Computed values

Within HSE06 hybrid DFT, Ga4Co3Mn (P4/mmm) (+3% uniaxial strain along [001]) is found to have a net magnetic moment μ of 0.88 μ_B/atom.
Within N12-SX, AgOsO4 (I-4) is found to have a net magnetic moment μ of 0.17 μ_B/atom.
Within DFT (PBEsol), pyrochlore Lu2V2O7 (Fd-3m) (at 6 GPa) is found to have a net magnetic moment μ of 0.18 μ_B/atom. Experimentally, Lu2V2O7 (pyrochlore, Fd-3m) at ambient pressure has a saturation moment per atom of 0.169 μB (4.2 K).
Within HSE06 hybrid DFT, MnNaCl3 (R-3) (-3% biaxial strain in the (11-20) plane) is found to have a net magnetic moment μ of 1.00 μ_B/atom.